Calculated properties

iridium trifluoride (IrF3) in R-3c by DFT (r2SCAN) → hydrostatic pressure coefficient of the energy gap 40.9 meV/GPa, theoretical ∂E_g/∂(ln V) -2.74 eV, theoretical volume deformation potential of the minimum direct band gap -3.44 eV, bulk modulus 67.1 GPa
Ba6Ni7F26 in Immm by r2SCAN+U → hydrostatic pressure coefficient of the energy gap -23.8 meV/GPa, theoretical ∂E_g/∂(ln V) 1.80 eV, theoretical volume deformation potential of the minimum direct band gap 1.84 eV, volume dependence of the magnetic moment, ∂ln m/∂ln V 0.01, bulk modulus 75.6 GPa
SrCa2V2O8 in R-3m by DFT (r2SCAN) → hydrostatic pressure coefficient of the energy gap 5.4 meV/GPa, theoretical ∂E_g/∂(ln V) -0.51 eV, theoretical volume deformation potential of the minimum direct band gap -1.02 eV, bulk modulus 93.4 GPa
CuGaTeS in I2_12_12_1 by DFT (r2SCAN) → hydrostatic pressure coefficient of the energy gap 46.7 meV/GPa, theoretical ∂E_g/∂(ln V) -3.11 eV, theoretical volume deformation potential of the minimum direct band gap -3.11 eV, bulk modulus 66.5 GPa
C11H19ClNNbOSi in P-1 by r2SCAN+rVV10 → hydrostatic pressure coefficient of the energy gap -66.5 meV/GPa, theoretical ∂E_g/∂(ln V) 0.67 eV, theoretical volume deformation potential of the minimum direct band gap 0.72 eV, bulk modulus 10.1 GPa
Ca3ZnGe5O14 in P321 by DFT (r2SCAN) → hydrostatic pressure coefficient of the energy gap 18.3 meV/GPa, theoretical ∂E_g/∂(ln V) -1.87 eV, theoretical volume deformation potential of the minimum direct band gap -1.80 eV, bulk modulus 102 GPa
Zr2Pd2AlBi in I-42d by DFT (r2SCAN) → hydrostatic pressure coefficient of the energy gap 8.3 meV/GPa, theoretical ∂E_g/∂(ln V) -1.00 eV, theoretical volume deformation potential of the minimum direct band gap -1.00 eV, bulk modulus 120 GPa
TlV3O6(SeO3)2 in P6_3 by r2SCAN+rVV10 → hydrostatic pressure coefficient of the energy gap -10.7 meV/GPa, theoretical ∂E_g/∂(ln V) 0.43 eV, theoretical volume deformation potential of the minimum direct band gap 0.39 eV, bulk modulus 39.8 GPa
La4Co3RuO12 in P-1 by r2SCAN+U → hydrostatic pressure coefficient of the energy gap -22.7 meV/GPa, theoretical ∂E_g/∂(ln V) 3.46 eV, theoretical volume deformation potential of the minimum direct band gap 2.80 eV, volume dependence of the magnetic moment, ∂ln m/∂ln V 0.40, bulk modulus 152 GPa
CaY2PtO6 in P21/c by DFT (r2SCAN) → hydrostatic pressure coefficient of the energy gap 17.0 meV/GPa, theoretical ∂E_g/∂(ln V) -2.40 eV, bulk modulus 141 GPa
Mg(VO)2(PO4)2·4H2O in I4/m by r2SCAN+U → hydrostatic pressure coefficient of the energy gap 2.6 meV/GPa, theoretical ∂E_g/∂(ln V) -0.21 eV, theoretical volume deformation potential of the minimum direct band gap -0.30 eV, volume dependence of the magnetic moment, ∂ln m/∂ln V 0.25, bulk modulus 78.6 GPa
C13H8Br3CuN2O in Pc by r2SCAN+rVV10 → hydrostatic pressure coefficient of the energy gap -25.9 meV/GPa, theoretical ∂E_g/∂(ln V) 0.39 eV, theoretical volume deformation potential of the minimum direct band gap 0.39 eV, bulk modulus 15.1 GPa
polar Dion–Jacobson phase CsNdNb2O7 by DFT (r2SCAN) (remark: 4f levels left out) → hydrostatic pressure coefficient of the energy gap 22.6 meV/GPa, theoretical ∂E_g/∂(ln V) -1.62 eV, theoretical volume deformation potential of the minimum direct band gap -2.27 eV, bulk modulus 71.4 GPa
HgZrF6 in Fm-3m by DFT (r2SCAN) → hydrostatic pressure coefficient of the energy gap 49.5 meV/GPa, theoretical ∂E_g/∂(ln V) -3.51 eV, theoretical volume deformation potential of the minimum direct band gap -3.42 eV, bulk modulus 70.9 GPa
Sn2Nb2O7 in C2/m by DFT (r2SCAN) → hydrostatic pressure coefficient of the energy gap -151 meV/GPa, theoretical ∂E_g/∂(ln V) 8.64 eV, theoretical volume deformation potential of the minimum direct band gap 8.02 eV, bulk modulus 57.1 GPa
BaIrO5 in P-1 by DFT (r2SCAN) → hydrostatic pressure coefficient of the energy gap -12.3 meV/GPa, theoretical ∂E_g/∂(ln V) 0.76 eV, theoretical volume deformation potential of the minimum direct band gap 0.40 eV, volume dependence of the magnetic moment, ∂ln m/∂ln V 1.60, bulk modulus 61.8 GPa
ZnIn2SnO6 in R3 by DFT (r2SCAN) → hydrostatic pressure coefficient of the energy gap 25.1 meV/GPa, theoretical ∂E_g/∂(ln V) -4.09 eV, theoretical volume deformation potential of the minimum direct band gap -3.92 eV, bulk modulus 163 GPa
C24H16Cl2Cu2N2O2 in P-1 by r2SCAN+rVV10 → hydrostatic pressure coefficient of the energy gap 29.4 meV/GPa, theoretical ∂E_g/∂(ln V) -0.53 eV, theoretical volume deformation potential of the minimum direct band gap -0.23 eV, bulk modulus 18.0 GPa
C22H28Cl6O9 in R3m by r2SCAN+rVV10 → hydrostatic pressure coefficient of the energy gap -42.8 meV/GPa, theoretical ∂E_g/∂(ln V) 0.62 eV, theoretical volume deformation potential of the minimum direct band gap 0.46 eV, bulk modulus 14.5 GPa
Ba2MgBiSb in Cmc2_1 by r2SCAN+rVV10 → hydrostatic pressure coefficient of the energy gap -45.6 meV/GPa, theoretical ∂E_g/∂(ln V) 1.37 eV, theoretical volume deformation potential of the minimum direct band gap -1.69 eV, bulk modulus 30.0 GPa
PbZrS3 in Pnma by DFT (r2SCAN) → hydrostatic pressure coefficient of the energy gap -97.2 meV/GPa, theoretical ∂E_g/∂(ln V) 2.88 eV, theoretical volume deformation potential of the minimum direct band gap 2.82 eV, bulk modulus 29.6 GPa
Sr3P4 in Fdd2 by r2SCAN+rVV10 → hydrostatic pressure coefficient of the energy gap -16.3 meV/GPa, theoretical ∂E_g/∂(ln V) 0.78 eV, theoretical volume deformation potential of the minimum direct band gap -0.01 eV, bulk modulus 47.9 GPa
Rb3TlCl6 in P2_1/c by r2SCAN+rVV10 → hydrostatic pressure coefficient of the energy gap 12.8 meV/GPa, theoretical ∂E_g/∂(ln V) -0.25 eV, theoretical volume deformation potential of the minimum direct band gap -0.25 eV, bulk modulus 19.1 GPa
Sr2LaAgTe4 in P2/m by r2SCAN+rVV10 → hydrostatic pressure coefficient of the energy gap -64.2 meV/GPa, theoretical ∂E_g/∂(ln V) 2.71 eV, theoretical volume deformation potential of the minimum direct band gap 2.10 eV, bulk modulus 42.3 GPa
iron thioaluminate (FeAl2S4) in I-42m by DFT (r2SCAN) → hydrostatic pressure coefficient of the energy gap -5.8 meV/GPa, theoretical ∂E_g/∂(ln V) 0.28 eV, theoretical volume deformation potential of the minimum direct band gap 0.31 eV, volume dependence of the magnetic moment, ∂ln m/∂ln V 0.06, bulk modulus 49.1 GPa
Sr3V2S8 in R-3m by DFT (r2SCAN) → hydrostatic pressure coefficient of the energy gap -25.2 meV/GPa, theoretical ∂E_g/∂(ln V) 1.09 eV, theoretical volume deformation potential of the minimum direct band gap 1.31 eV, bulk modulus 43.4 GPa
WSiO5 in C2/c by DFT (r2SCAN) → hydrostatic pressure coefficient of the energy gap 17.8 meV/GPa, theoretical ∂E_g/∂(ln V) -0.86 eV, theoretical volume deformation potential of the minimum direct band gap -0.86 eV, bulk modulus 48.5 GPa
C7H6N4NiS2 in P21/c by r2SCAN+rVV10 → hydrostatic pressure coefficient of the energy gap 49.5 meV/GPa, theoretical ∂E_g/∂(ln V) -0.80 eV, volume dependence of the magnetic moment, ∂ln m/∂ln V -0.02, bulk modulus 16.2 GPa
LiMo2SbO8 in C2/c by DFT (r2SCAN) → hydrostatic pressure coefficient of the energy gap -16.7 meV/GPa, theoretical ∂E_g/∂(ln V) 1.09 eV, theoretical volume deformation potential of the minimum direct band gap 1.11 eV, bulk modulus 65.4 GPa
Ba2CrMoO6 in I4/mmm by r2SCAN+U → hydrostatic pressure coefficient of the energy gap -7.0 meV/GPa, theoretical ∂E_g/∂(ln V) 1.18 eV, theoretical volume deformation potential of the minimum direct band gap 1.18 eV, volume dependence of the magnetic moment, ∂ln m/∂ln V 0.39, bulk modulus 169 GPa
Dy2ZrS5 in Pnma by DFT (r2SCAN) (remark: 4f levels left out) → hydrostatic pressure coefficient of the energy gap -16.0 meV/GPa, theoretical ∂E_g/∂(ln V) 1.46 eV, theoretical volume deformation potential of the minimum direct band gap 1.46 eV, bulk modulus 91.3 GPa
CoMnCrO4 in Imma by r2SCAN+U → hydrostatic pressure coefficient of the energy gap -3.3 meV/GPa, theoretical ∂E_g/∂(ln V) 0.63 eV, theoretical volume deformation potential of the minimum direct band gap 0.21 eV, volume dependence of the magnetic moment, ∂ln m/∂ln V 0.55, bulk modulus 191 GPa